DFT results

| crystal | symmetry | method | volume per atom [Å^3/atom] |
|---|---|---|---|
| ordered Sc$_{0.5}$Ga$_{0.5}$N | P3m1, no. 156 | GGA-PBEsol | 12.8 |